Computed values

monoclinic ordered Ge₀.₅Si₀.₅O₂ in P2/c by r2SCAN => lattice constant a 4.201 Å, lattice constant b 5.183 Å, unit-cell parameter c 4.625 Å, crystal density 5.432 g/cm³, mean distance to the closest neighbouring atom 1.784 Å, interaxial angle β in the conventional cell 91.25 °
tetragonal ordered Cs₀.₅K₀.₅F in P4/mmm by PBE+D3 => mean atomic volume 24.5 A^3/atom
InSb3S6 in Cm, neutral S vacancy (site 2 of 6), 30-atom cell, from the pure elements by PBE+D3(BJ) => formation energy 1.64 eV
tetragonal LiSbO₂ in P4mm, isolated sheet, 1 ML by rVV10 => harmonic average of the effective mass of holes over crystal directions 0.725 m_0
tetragonal RuRh₂CoAl₄ (110) in P4mm, 8.3-Å-thick slab by r2SCAN (remark: doubtful: it includes the strain energy of another functional's geometry) => specific surface energy 2.30 J/m2
tetragonal ordered Sn₀.₀₆₂₅Si₀.₄₃₇₅Ge₀.₅ in I-4m2, neutral interstitial hydrogen (Hᵢ), 32-atom host supercell by LDA (remark: doubtful) => total magnetization of the cell 0.156 μB, maximum site-projected spin moment 0.019 μB
monoclinic Mg₂In₄SbAs in Cc by PBEsol => formation energy -0.10 eV atom⁻¹
monoclinic In₃Al₄P₄As₃ in Cm, tellurium incorporated on the arsenic sublattice (Te_As) (site 3 of 3), on 1 of 9 sublattice sites by r2SCAN (remark: doubtful) => total magnetization of the cell 0.199 μB, maximum site-projected spin moment 0.012 μB
hexagonal AlV in P-6m2 by PBEsol => lattice constant a 2.736 Å, unit-cell parameter c 4.381 Å, crystal density 4.556 g/cm³, mean distance to the closest neighbouring atom 2.700 Å, min. internuclear distance 2.700 Å
orthorhombic LaNiPt₄ in Cmmm by SevenNet-l3i5 (machine-learned potential) => S-wave velocity of the polycrystalline material 1.925 km s⁻¹, θD from elastic constants 245.0 K
Ge2Sn3SiN8 in Pm, C substituting for N (site 3 of 8), 12.5% C by LDA => computed electronic gap between occupied and empty levels 0.000 eV
Cd2SSe in R3m, (11-20) surface, 4.2 Å film by HSE06@PBE => E_vac − E_CBM 3.58 eV